crystal  functional  shortest C–W bond length between adsorbate and surface [Å]  intra-adsorbate C–H bond length [Å]  longest C-C bond length in the adsorbate [Å]
adsorbed CH3CCH on W(110)  rev-vdW-DF2  2.15  1.10  1.52